Computed values

- clean monoclinic HfO₂(-111) surface, band of the rock of CH3 bonded to Si (mixed with the antisymmetric Si-C stretch of CH3 bonded to Si; the 2nd highest in wavenumber of 3 such; 2 modes per cell) at the reacting site after the step SiMe3(NMe2) → SiMe3* + NMe2*, A_cell = 1.3 nm²: r2SCAN+rVV10 (remark: not checked against measurements; the product may have lower forms) infrared band strength per cell for out-of-plane polarisation 0.6 km/mol